First-principles data

crystal & symmetry & case & theory & remark & result \\
\hline
Mg4La3 & I4/mmm & neutral La vacancy (next to 8 La and 4 Mg), 35-atom cell, La-rich & r²SCAN & - & formation energy E$_f$ 1.4 eV \\
Ga7N4P3 & R3m & - & GGA-PBEsol & - & elastic constant C$_{33}$ 264.8 GPa; elastic constant C$_{44}$ 57.48 GPa; Poisson's ratio (Voigt–Reuss–Hill average) 0.273; H$_V$ (empirical estimate) 9.587 GPa \\
rhombohedral Ta$_3$SrO$_6$ & R3m & neutral Ta vacancy defect, 50-site supercell, all Δμ = 0 relative to the elemental phases & PET-MAD-S 1.6 (machine-learned potential) & - & formation energy E$_f$ -1.4 eV \\
tetragonal U$_3$Si & - & - & r²SCAN & - & DOS within ~0.2 eV of E$_F$ 1.861 states/eV per atom \\
SnI2O6F2 & P21 & sheet, 2 layers & r2SCAN+SOC & doubtful & IP 7.3 eV \\
tetragonal Sn$_2$AgLa$_2$(100) surface & P4/mbm & film thickness 15.2 Å & PET-OMat-S (machine-learned potential) & - & surface energy γ 0.8 J/m² \\
orthorhombic W$_2$VGeSi$_5$(010) surface & Fmm2 & film thickness 20.4 Å & r²SCAN & - & surface energy γ 2.5 J/m² \\
orthorhombic Mo$_3$VNb(001) surface & Cmcm & film thickness 8.8 Å & r²SCAN & - & surface energy γ 2.8 J/m² \\
rhombohedral HgSnCs$_2$Br$_6$ & R-3 & neutral antisite Hg on the Cs sublattice, supercell of 30 atoms & WC & - & calculated gap between the highest occupied and lowest unoccupied levels 0.000 eV \\
orthorhombic TaCuRb$_2$S$_4$(100) surface & Fddd & film thickness 5.5 Å & HSE12s+SOC & - & calculated min. direct gap 1.159 eV \\
NaFeGe2O6 & C2/c & (001) surface, 5.3 Å film & GGA-PBEsol & not the ground state & net magnetic moment μ 0.5 μB/atom \\
monoclinic ordered Cd$_{0.5}$Hg$_{0.5}$S$_{0.75}$Te$_{0.25}$ & Pm & neutral antisite Te on the S sublattice (site 2 of 3), 32-site supercell, all Δμ = 0 relative to the elemental phases & SCAN & doubtful: it includes the strain energy of another functional's geometry & formation energy E$_f$ 0.4 eV \\